Calculated properties

Formula & Symmetry & System & Method & Remark & Result \\
\hline
CrSi & P213 & (001) surface, 9.1 Å film & DFT (LDA) & doubtful & electronic density of states near the Fermi level (within about 0.2 eV) 1.024 states/eV per atom \\
InGa & Pm-3m & (110) surface, 12.5 Å film & DFT-PBEsol & doubtful & electronic density of states near the Fermi level (within about 0.2 eV) 0.510 states/eV per atom \\
hcp Co & P63/mmc & (0001) surface, 6.0 Å film & PW91 & - & electronic density of states near the Fermi level (within about 0.2 eV) 1.246 states/eV per atom; degree of spin polarisation around E_F -74.89 %; maximum local spin moment 1.654 Bohr magnetons \\
AuGa & Pnma & - & DFT-PBEsol & - & electronic density of states near the Fermi level (within about 0.2 eV) 0.262 states/eV per atom \\